CaAu$_5$ (F-43m, #216), (111) facet | r2SCAN | surface energy per unit area 0.85 J/m2
Ti$_3$Ni$_2$ (Pmmm, #47), (001) facet, ISPIN = 1 | r2SCAN | surface energy per unit area 2.02 J/m2
YMn8Fe4(001) surface (Cm, no. 8) | r2SCAN | surface energy per unit area 1.80 J/m2
La$_4$Ir (I4$_1$/amd, #141), (103) facet | PBEsol | surface energy per unit area 0.83 J/m2
ordered ZnSiSb$_{1.9375}$P$_{0.0625}$ (C2, #5), (001) facet | r2SCAN (remark: may be polar) | surface energy per unit area 0.70 J/m2
CaZnBi2 (I4/mmm), (001) surface | r2SCAN | surface energy per unit area 0.67 J/m2
Zn3Mo2O9 (P21/m), (010) surface | r2SCAN | surface energy per unit area 0.50 J/m2
CaPdAs (Pnma, #62), (201) facet | r2SCAN (remark: perhaps lowered by a distortion) | surface energy per unit area 0.83 J/m2
CdUF$_6$ (Fm-3m, #225), (311) facet | r2SCAN+rVV10 (remark: may be polar) | surface energy per unit area 0.53 J/m2
orthorhombic zinc tin nitride (Pna2$_1$, #33), (320) facet | r2SCAN+rVV10 (remark: may be polar) | surface energy per unit area 1.91 J/m2
Nb$_2$Ru$_3$Ge$_2$ (R3m, #160), (0001) facet | r2SCAN (remark: may be polar) | surface energy per unit area 1.81 J/m2
chalcopyrite copper aluminum telluride, (101) facet | r2SCAN+rVV10 | surface energy per unit area 0.56 J/m2
chalcopyrite MgSnAs$_2$ (I-42d, #122), (001) facet | r2SCAN | surface energy per unit area 0.75 J/m2
Ti2Ge (P63/mmc), (10-12) surface | r2SCAN | surface energy per unit area 1.78 J/m2
Nb$_3$As (Pm-3n, #223), (100) facet | r2SCAN | surface energy per unit area 2.21 J/m2
Mg$_6$Ga$_7$O$_{16}$ (I-43d, #220), (100) facet | r2SCAN (remark: perhaps lowered by a distortion) | surface energy per unit area 0.62 J/m2
Zr$_2$Al$_3$ (Fdd2, #43), (131) facet | r2SCAN+rVV10 | surface energy per unit area 2.12 J/m2
trirutile-type nickel tantalate, (100) facet | r2SCAN+U | surface energy per unit area 1.34 J/m2
CsErZnSe$_3$ (Cmcm, #63), (130) facet | r2SCAN | surface energy per unit area 0.32 J/m2
SrV2O6 (Pnma), (001) surface | r2SCAN | surface energy per unit area 0.54 J/m2
BaAgAs (P6$_3$/mmc, #194), (11-24) facet | r2SCAN | surface energy per unit area 0.67 J/m2
Zr$_2$AlGe (P2$_1$/m, #11), (111) facet | r2SCAN | surface energy per unit area 1.66 J/m2
AuCu3-type YPt$_3$, (211) facet | r2SCAN | surface energy per unit area 1.89 J/m2
BaMgF4 (Cmc21), (010) surface | r2SCAN | surface energy per unit area 0.37 J/m2